[r2SCAN with HSE06 band edges] A-type La₂O₃, substitutional Rh impurity at the La site (Rh(La)) (remark: a charge may not be stable; the carriers may be the host's own): upper limit of the stable charge-state range = 6 e
[r2SCAN with HSE06 band edges] B-Ta₂O₅ (C2/c), substitutional As impurity at the Ta site (As(Ta)): upper limit of the stable charge-state range = 2 e, lowest stable charge state = -2 e
[DD-RSH-CAM] β-Ga₂O₃, substitutional P impurity at the Ga site (P(Ga)), at the 4i position with 4 O nearest neighbours at 1.85 Å on average (remark: a further charge may be stable): upper limit of the stable charge-state range = 2 e, lowest stable charge state = 0.00 e
[hybrid DFT (HSE06)] MgO, substitutional vanadium impurity at the Mg site (remark: this method missed its lab check): upper limit of the stable charge-state range = 3 e, lowest stable charge state = 0.00 e
[DD-RSH-CAM] GeSi3 (P-4m2), Cr on Si's site, an ordered alloy, on the 2g site with 2 Si + 2 Ge neighbours at a mean 2.38 Å (remark: this method missed its lab check): upper limit of the stable charge-state range = 0.00 e, lowest stable charge state = -1 e
[r2SCAN with HSE06 band edges] GaN, substitutional P impurity at the Ga site (P(Ga)) (remark: a further charge may be stable): upper limit of the stable charge-state range = 2 e, lowest stable charge state = 0.00 e
[hybrid DFT (HSE06)] 2H-WSe₂ (P6₃/mmc), Zn interstitial defect (Znᵢ) (remark: a further charge may be stable; a lower state may be missing; this method missed its lab check): upper limit of the stable charge-state range = 2 e, lowest stable charge state = 0.00 e
[hybrid DFT (HSE06)] bixbyite Y₂O₃, substitutional Ti impurity at the Y site (Ti(Y)), Wyckoff 8a site, 6-fold coordinated by O, mean neighbour distance 2.28 Å (remark: a further charge may be stable; this method missed its lab check): upper limit of the stable charge-state range = 1 e